Computed values

rVV10 predicts that an atomically thin sheet of monoclinic Ge₂PtSe₂Te₂ (C2/m, no. 12) (3 layers) has a work function Φ of 5.32 eV.